Computed values

compound & symmetry & system & theory & remark & result \\
\hline
ruthenium & P63/mmc & jump of one solute Mn atom into a neighboring Ru vacancy, jump vector (1, 1, 0) in fractional coordinates, jump length 2.7 Å & PBEsol & not checked against measurements & forward hop barrier 1.54 eV \\
gallium dangling bond back-bonded to three nitrogen atoms near the interface of Si3N4 on polar GaN faces & - & 0.6 Å into the GaN from interface 1, the Ga face, (0001), of GaN against Si3N4, total charge 0, reaction: Ga-H → bare Ga + H on a nearby anion & RPBE & one path at one site in one model; not checked against measurements & energy difference between final and initial states, E_f − E_i 1.04 eV \\
(100) 180° domain wall in tetragonal BaTiO3 & - & ε_xx = ε_yy = -3%, polar axis along z & HSE06 on r2SCAN+rVV10 geometries & not checked against measurements; may not be converged with the cell's length & Peierls energy barrier for one-step translation of the whole domain wall 204.9 mJ/m² \\
the gas-phase reaction MgCp(SiH3) → MgCp + SiH3 & - & - & a collision-limit estimate on CCSD(T)//PBE0-D3(BJ) & not checked against measurements & log10 of the upper limit to the high-pressure-limit rate constant (s⁻¹) at 200 °C -10.3; log10 of the upper limit to the high-pressure-limit rate constant (s⁻¹) at 300 °C -5.3; log10 of the upper limit to the high-pressure-limit rate constant (s⁻¹) at 400 °C -1.8 \\